DFT results

HISS gives interstitial-type Ga defect near the boundary of non-crystalline HfO₂ on non-crystalline In₃GaZn₂O₈ (0.0 Å into the amorphous In3GaZn2O8 from interface 2, bonded to 4 O at charge +3, bonded to 1 Ga + 3 O at charge +1) (remark: one site in one model; one charge is only metastable; the glass itself may hold the carrier; includes a wider rearrangement of the stack; not converged with the cell's size; the same calculation in HSE06 missed its lab check) a transition level above valence band of amorphous In3GaZn2O8 (+3/+1) of 3.68 eV.